Calculated properties

WMoS4 in P-6m2
functional: LDA
remark: without LO-TO splitting
ω_max(Γ): 473 cm^-1

Pb2ZrTiO6 in Amm2, -1% uniaxial strain along [100]
functional: PBE0
calculated electronic band gap: 4.0 eV

Sc2PCl2I, 2D sheet
functional: HSEsol
ionization potential (IP): 5.0 eV

InGaSe2, sheet
functional: optB88-vdW
remark: doubtful
ionization potential (IP): 6.1 eV